DFT results

At the AM05 level, rhombohedral Ga2W3Hf3 in R32 (under biaxial strain of +0.5% in the (0001) plane) shows a density of states within about 0.2 eV of the Fermi level of 1.027 states/eV per atom.